Calculated properties

crystal; symmetry; system; method; remark; result
monoclinic HfO2; P2_1/c, no. 14; (N_i + F_O) complex, charge +1, spin 1/2, on the O site with 3 Hf at a mean 2.08 Å, about C1 symmetry, nucleus: F with 3 Hf at 2.15 to 2.26 Å and 1 O at 2.45 Å, part of the defect, 2.54 Å from the atom with the most spin; r2SCAN on HSE06 geometries; this charge is never the stable one; spin density integrated over the atom's Voronoi cell 0.002 electrons
quartz (SiO2); P3_221, no. 154; As_O center, net magnetization 1 μB (q = +2), 0 μB (q = +1), metastable geometry for q = +2; HSE; "the spin is unsure; a lower state was found; such values missed their lab check"; "lattice relaxation energy in charge state +2, starting from the relaxed structure of charge state +1 1.38 eV; SHR in charge state +2, from the geometry of charge state +1 57; effective phonon frequency ħΩ for charge state +2 in the +2/+1 configuration coordinate diagram 19 meV; lattice relaxation energy in charge state +1, starting from the relaxed structure of charge state +2 1.66 eV; SHR in charge state +1, from the geometry of charge state +2 92; effective phonon frequency ħΩ for charge state +1 in the +2/+1 configuration coordinate diagram 15 meV"
*CH2C(O)CHC(CH2)O → *CH2CCHC(CH2)O + *O over Mo(111); -; -; optB88-vdW//rev-vdW-DF2; not checked against measurements; reaction energy for separately adsorbed reactants and products -0.89 eV
clean Ge(001)-2×1, strained by −3.0% in its plane; -; reaction BH3(g) → BH2* + H* (dissociative adsorption) at the two atoms of one dimer (bare Ge and bare Ge), 2.41 nm² cell; HSE06-D3(BJ)//r2SCAN+rVV10; r2SCAN+rVV10 missed its lab check on barriers; "activation energy from the adsorbed state 0.14 eV; TS energy vs. separated reactants -1.28 eV"
gas-phase dissociative electron attachment e⁻ + InMe2(SH) → InMe(SH) + CH3⁻; -; -; B2GP-PLYP-D3(BJ)//ωB97X-D3(BJ); not checked against measurements; 0 K thermochemical limit for the reaction 2.65 eV
amorphous phase of In-Ga-Zn-O with 1:2:1 cation stoichiometry; -; "In atom (bonded to 4 O and 1 H; to 5 O without the defect; 1.92 Å from the defect) at an O vacancy holding one H (charge +1; as H on metal; the missing O was bonded to 1 In, 2 Ga and 1 Zn; nearest metals Ga at 1.8 Å, Ga at 2.1 Å, In at 2.2 Å, Zn at 2.4 Å and Zn at 3.6 Å)"; r²SCAN; "not checked against measurements; a learned potential made the glass; without the cell's charged background, about 0.2 eV higher per unit of positive charge; with the core hole its sign may differ"; "initial-state In 1s core-level binding energy shift relative to the In average in the defect-free film 0.17 eV; initial-state ΔBE(In 1s) vs. the same atom without the defect 0.56 eV"
coincidence interface of Mo(110) with Ti(0001); -; CSL-type match of 15:14 surface cells, in-plane rotation 0.4°, Ti strain 1.4% and -0.6%; r2SCAN+rVV10; "not checked against measurements; an idealized interface; the partner has distorted"; cleavage energy within the Mo, with the interfacial Mo layer remaining attached 6.42 J m⁻²
hafnium silicide (HfSi2); Cmcm, no. 63; slip along [100] on the (001) plane, interplanar spacing at the slip plane 1.82 Å, lattice parameters c < a < b; r²SCAN; not checked against measurements; "unstable stacking fault energy γ_usf with relaxation only normal to the slip plane 1859 mJ/m²; fractional slip displacement at the energy maximum, relaxed only along the plane normal 0.5; theoretical shear strength from the maximum slope of the γ-surface slip path, with relaxation only perpendicular to the slip plane 22.17 GPa"
bare W(110); -; "reaction HfCl4 → HfCl3* + Cl* at a full inhibitor layer of hexafluoroacetylacetone (enol) (bound by Hhfac → C5HO2F6* + ½ H2; 2.0 per nm²), 1.48 nm² cell, gas at 10 Pa"; transition-state theory on optB88-vdW//r2SCAN+rVV10; "not checked against measurements; an unconfirmed saddle; with estimated vibrations"; "common logarithm of the rate coefficient for the reverse process (per second) at 250 °C 11.7; log10(forward TOF / s⁻¹) at 250 °C, without the back reaction 4.1"
Si-site-doped SiGe (F-43m) with 8.7×10²⁰ C atoms per cm³ (3.7% of that sublattice); -; atomically ordered alloy, neutral dopants on a regular lattice, r2SCAN cell of the dopant-free crystal, SOC off; HSE06 on r2SCAN geometries; not checked against measurements; "CB group velocity divided by that of the pristine host, corrected for supercell folding and taken at the level one electron per impurity atom would reach 0.93; spectral weight of the unfolded conduction band at the level corresponding to one electron per dopant 92 %; C character of the conduction band at the Fermi level corresponding to one electron per dopant 3.8 %; projection of the pristine host conduction band onto the atom the dopant replaces, at the Fermi energy assuming one electron per dopant 1.7 %"
gas-phase electron-impact dissociative ionization e + GeBr3I → GeBr2I⁺ + Br + 2e; -; -; ωB97M-V//ωB97X-D3(BJ); not checked against measurements; 0 K thermochemical limit for the reaction 10.88 eV
zincblende Si0.5Ge0.5; F-43m, no. 216; (H_i + Ga_Si) complex, ordered alloy, ground-state structure in each charge state; HSE; not checked against measurements; "defect relaxation volume for q = 0 12.8 Å^3; biaxial strain coefficient of the defect formation energy ((001) plane, tensile positive), lowest value over all orientations, charge state 0 -90 meV/%; largest (most positive or least negative) strain derivative of the formation energy among defect orientations, (001) biaxial tension, q = 0 -84 meV/%; strain derivative of the defect formation energy for uniaxial stress along [110] (tensile strain positive), charge state 0, minimum over defect orientations -54 meV/%; dE_f/dε for uniaxial stress ∥ [110] (ε > 0 in tension, q = 0, max. over orientations) -33 meV/%"
amorphous phase of In-Ga-Zn-O with 1:3:2 cation stoichiometry; -; "O atom (of a hydroxyl; neighbours Zn at 1.94 Å (which has 4 O), Zn at 1.98 Å (4 O), Zn at 2.16 Å (4 O); H at 0.998 Å; 1.0 Å from the defect) at interstitial H (charge +1; as a hydroxyl; nearest metals Zn at 2.2 Å, Zn at 2.4 Å, Ga at 2.4 Å, Zn at 2.5 Å and Zn at 2.5 Å), convolved with a 1 eV broadening function, energies calibrated on the observed peak of ZnO"; r2SCAN with a full core hole; "not checked against measurements; a learned potential made the glass"; "O K-edge σ_abs at peak 1 of 3 1.10 Mb; peak absorption cross section at the oxygen K edge (2nd peak out of 3) 0.87 Mb; O K-edge XANES peak cross-section (peak 3 of 3) 1.12 Mb"
polar orthorhombic (Pca21) ZrO2 with La on 6.25% of the cation sites and H on 3.12% of the anion sites; -; stress-free, one quasi-random Zr30La2O62H2 cell, single domain, axis 1 the long one and 3 along the polarization as counted from fluorite; r2SCAN+rVV10; not checked against measurements; "piezoelectric coefficient d33 -3.0 pm/V; piezoelectric coefficient d31 -2.8 pm/V; piezoelectric coefficient d32 -2.9 pm/V; piezoelectric coefficient d15 -3.2 pm/V; piezoelectric coefficient d24 7.5 pm/V; thin-film piezoelectric coefficient d33,f along c, substrate-clamped -4.84 pm/V"
yttrium aluminum nitride (YAl3N4); Cm, no. 8; As_Al center, ordered alloy, Wyckoff position 2a, coordinated by 4 N at an average distance of 1.96 Å; HSE; -; most positive stable charge 2 e
product complex for the gas-phase protonolysis reaction Co(CH2CHCH2)(CO)3 + HCOOH → Co(HCOO)(CO)3 + CH3CHCH2; -; multiplicity: singlet; PBE0-D3(BJ)//ωB97X-D3(BJ); not checked against measurements; enthalpy minus the summed enthalpies of the isolated reactants, all at 298 K -26.4 kJ/mol
ordered Hf0.5Zr0.5O2; P-1, no. 2; Cu_Zr center, ordered phase of the alloy; r2SCAN with HSE06 band edges; "less sure for a partly filled d or f shell; the carriers may be the host's own; a charge may not be stable; the host's gap may be too narrow; this method missed its lab check"; "triple donor level (3+/2+) above Ev 0.33 eV; triple donor level (3+/2+) below Ec 5.04 eV"
clean TiN(100); -; "tetrakis(dimethylamido)hafnium adsorbed on a full inhibitor layer of bis(dimethylamino)dimethylsilane (bound by SiMe2(NMe2)2 → SiC4H12N* + C2H6N*; 1.1 per nm²), A = 1.78 nm² per cell"; optB88-vdW//r2SCAN+rVV10; not checked against measurements; adsorption energy for molecular (undissociated) adsorption, negative if favorable -1.00 eV
bare (001) face of tetragonal-phase SrTiO3, terminated by a TiO2 plane; -; etch step Cl2(g) → Cl (on 1 O and 1 Ti) + Cl (on 1 Ti) (Cl2 breaking its Cl-Cl bond), surface area of 1.21 nm² per cell; transition-state theory on RPBE//r2SCAN+rVV10; "not checked against measurements; a lower path may exist"; "log10 of the rate per vacant site in s⁻¹ for barrier crossing from the gas phase, 1 Torr and 25 °C -6.2; log10 of the rate per vacant site in s⁻¹ for barrier crossing from the gas phase, 1 Torr and 250 °C -2.8; log10 of the rate per vacant site in s⁻¹ for barrier crossing from the gas phase, 1 Torr and 600 °C -0.8; log10 k_ads→TS (s⁻¹) at 25 °C, adsorbed state as reactant 3.0"
Si(100)-(2×1) slab with one OH at the same end of every dimer in a row and one H at the opposite end; -; "surface Si atom (bonded to O and 2 Si, and to S of the adsorbate; 1.4 Å below the adsorbate-free surface's top heavy atom) beside adsorbed atomic S, surface coverage 0.85 nm⁻²"; PBEsol ΔSCF on r2SCAN+rVV10 geometries; "its lab check passed, but had no case like this; a bond of the surface opens"; "Si 2p3/2 core-electron binding energy (CEBE) from the adsorbate-free substrate's vacuum level on a scale anchored to one measured line 105.04 eV; XPS chemical shift of Si 2p3/2 from the substrate component 1.33 eV"
gaseous Fe(guan)2; -; guan: N,N'-diisopropyl-2-dimethylamidoguanidinato; PBE0-D3(BJ); -; E(triplet) − E(quintet) 39.5 kJ/mol
cubic Sc2O3; Ia-3; vacancy of Sc next to interstitial H, in its lowest form at each charge; HSE; not checked against measurements; "transition level (0/2-) above Ev 1.50 eV; pressure coefficient of the energy separation from the VBM up to the (0/-2) level 2 meV/GPa; pressure coefficient of EC − ε(0/-2) 7 meV/GPa"
rutile GeO2; -; Zn_Ge center; HSE; -; "zero-phonon line energy E_ZPL for capture of an electron by the defect with charge -1 2.78 eV; E_rel (e⁻ capture at q = -1) 0.69 eV; average vibrational quantum for electron capture by a centre of charge -1 80 meV; lower-bound Huang-Rhys factor for capture of an electron by the defect with charge -1 8.6; classical NMP barrier (e⁻ capture, initial charge state -1) 1.58 eV; photoluminescence peak energy for radiative recombination of a conduction-band electron with the defect in charge state -1 2.09 eV"
β-Si3N4; -; Re_Si center, total magnetic moment 2 μB for q = +1 and 1 μB for q = 0; DD-r2SCAN; such values missed their lab check; "lattice relaxation energy in charge state +1, starting from the relaxed structure of charge state 0 0.66 eV; SHR in charge state +1, from the geometry of charge state 0 14; effective phonon frequency ħΩ for charge state +1 in the +1/0 configuration coordinate diagram 35 meV; lattice relaxation energy in charge state 0, starting from the relaxed structure of charge state +1 0.64 eV; SHR in charge state 0, from the geometry of charge state +1 14; effective phonon frequency ħΩ for charge state 0 in the +1/0 configuration coordinate diagram 35 meV"